Within HSE06, cubic Li3Sb is found to have a high-frequency dielectric constant ε_∞ of 8.93, a refractive index of 2.99, a birefringence Δn of 0.000, a reflectivity below the band gap of 0.248 and an α_e of 12.1 Å³ per formula unit.
Within r²SCAN and r²SCAN+rVV10, SnBa2Sb2 [Cmc2_1] is found to have a high-frequency dielectric constant ε_∞ of 13.0, a lattice contribution to the permittivity ε_latt of 7.02, a refractive index of 3.61, a birefringence Δn of 0.493, a reflectivity below the band gap of 0.320 and an α_e of 36.2 Å³ per formula unit.
V3P2O8 [P2_1/c] was studied in r²SCAN+U and HSE06, where its high-frequency dielectric constant ε_∞ equals 2.94, its lattice contribution to the permittivity ε_latt equals 2.34, its refractive index equals 1.71, its birefringence Δn equals 0.036, its reflectivity below the band gap equals 0.069 and its α_e equals 15.7 Å³ per formula unit.
Within r2SCAN, GaNa2KO3 [Pnma] is found to have a high-frequency dielectric constant ε_∞ of 2.82, a lattice contribution to the permittivity ε_latt of 10.3, a refractive index of 1.68, a birefringence Δn of 0.022, a reflectivity below the band gap of 0.064 and an α_e of 9.10 Å³ per formula unit.